Simulation summary

According to r2SCAN+rVV10, In2O(PO4) (P-1) has a theoretical band gap of 2.81 eV. According to r²SCAN, Cu<sub>2</sub>In<sub>5</sub>Zr<sub>4</sub> (C2/m) has a theoretical band gap of 0.00 eV. According to GW (G₀W₀@r2SCAN), O<sub>6</sub>SnSrTe (P312) (start: r²SCAN) has a theoretical band gap of 5.60 eV. At the HSE06 level, aragonite-type CO<sub>3</sub>Sr shows a theoretical band gap of 6.48 eV. At the HSE06 level, N<sub>4</sub>SiSnZn<sub>2</sub> (Pc) shows a theoretical band gap of 2.89 eV. At the HSE06 level, ScTe<sub>5</sub> (Cmcm) shows a theoretical band gap of 0.00 eV. At the HSE06 level, Ba<sub>3</sub>La<sub>2</sub>Nb<sub>2</sub>O<sub>15</sub>Ti<sub>2</sub> (P-3m1) shows a theoretical band gap of 4.03 eV. According to r2SCAN+rVV10, γ-BrCu has a theoretical band gap of 0.88 eV. Experimentally, BrCu (F-43m) has a band gap of 3.0 eV (approximate).